Li4ZnCdCl8 (F-43m) | HSE06+D3(BJ) (remark: doubtful: it includes the strain energy of another functional's geometry) | ΔH_mix relative to Li2ZnCl4 (I41/amd) and Li2CdCl4 (I41/amd) 4.516 meV per atom